SSn2Ti6 (space group P-62m, hexagonal); DFT (r2SCAN); wavelength (dip in reflectance) 520 nm; reflectance (dip in reflectance) 48 %
GaGe3La2Pt4 (space group P-4m2, tetragonal); DFT (r2SCAN); mean Bader charge (La) 1.66 e; mean Bader charge (Pt) -1.15 e; mean Bader charge (Ga) 0.47 e; mean Bader charge (Ge) 0.26 e